Computed values

La2Se3 (C2/c) by r²SCAN → lowest optical phonon at the zone centre (negative if imaginary) 55.81 cm⁻¹, mean lattice thermal conductivity at 300 K 1.879 W/(m K), mean lattice thermal conductivity at 300 K with a single isotope of each element 1.893 W/(m K)
β-selenium(IV) oxide (Pmc2₁), +1.6% biaxial (001) strain at constant perpendicular cell length by rVV10 → lowest optical phonon at the zone centre (negative if imaginary) 20.04 cm⁻¹